## Al₅InTe₃Se₃, freestanding sheet
r2SCAN results
remark: doubtful
EA: 3.5 eV

## ordered Mg₀.₂₅Zn₀.₇₅O (010) (space group Cm), film 4.9 angstroms in thickness
HSE06@PBE results
EA: 3.8 eV

## tetragonal YPO₄ (110), film 7.3 angstroms in thickness
r2SCAN results
EA: 2.3 eV

## Ga₂AlAs₂Sb (11-20) (space group P3m1), film 6.3 angstroms in thickness
PBE results
EA: 4.7 eV

## 2H β-GaSe, freestanding sheet, 1 layer thick
PBE+D3(BJ)+SOC results
EA: 3.8 eV
experimental value: GaSe (phase not stated): electron affinity = 3.35 eV

## SnSi2Ge3 (space group Imm2), (010) surface, 12.1 Å film, hydrogen-capped
PBEsol results
EA: 3.6 eV

## Al₄N₃F₃ (100) (space group C2), film 8.1 angstroms in thickness
PBEsol results
EA: 3.3 eV

## MgZnO2, (001) film, about 9 Å thick ({100} on the underlying cubic axes)
HSE06@PBE results
EA: 3.0 eV

## ordered Ge₀.₅Si₀.₅O₂ (001) (space group P2₁), film 7.0 angstroms in thickness
HSE06@PBE results
EA: 4.6 eV

## moganite (SiO₂) (space group C2/c), (001) facet, film 3.4 angstroms in thickness
HSE06@PBE results
EA: 3.0 eV
experimental value: SiO2 (amorphous): electron affinity = 0.9 eV (298 K)

## SrCd₂P₂, (0001) thin film, ~15 Å thick, indexed on the ordered crystal's axes, outermost Cd replaced by Pb
HSE06@PBE results
EA: 3.0 eV

## rock-salt YN (space group Fm-3m), (001) surface, 14.7 Å film
PBE results
EA: 3.0 eV

## AgTaS₃ (110) (space group Cmcm), film 6.6 angstroms in thickness
rev-vdW-DF2 results
EA: 5.1 eV

## AuH4CoO4 (space group P-1), sheet, 1 layer
rVV10 results
EA: 3.1 eV

## Janus SnSSe (space group P3m1), sheet, 4 layers
HSE06 results
remark: doubtful
EA: 4.9 eV

## GaAl2P3 (space group P3m1), (11-20) surface, 5.8 Å film
revPBE results
EA: 5.0 eV

## ordered Zr₀.₅Ti₀.₅O₂ (010) (space group Pc), film 9.9 angstroms in thickness
WC results
EA: 3.9 eV

## InAlO₃ (11-20) (space group R3m), film 6.6 angstroms in thickness
r2SCAN results
EA: 4.7 eV

## LiCuHBr (11-20) (space group R3m), film 5.6 angstroms in thickness
PBE results
EA: 2.8 eV

## TaVO₅ (space group P2₁/m), freestanding sheet, 2-layer
HSE06 results
EA: 6.3 eV

## Cd2ZnS3 (space group P3m1), (11-20) surface, 4.1 Å film
PBE results
EA: 3.8 eV

## Sb₂TeSe₂, freestanding sheet
HSE06@PBE results
EA: 4.1 eV

## WMoSe4 (space group Pmma), sheet, 4 layers
LDA results
EA: 4.3 eV

## wurtzite GaP (10-10), film 13.3 angstroms in thickness
PBE results
EA: 3.9 eV
experimental value: GaP (cubic, F-43m): electron affinity = 4 eV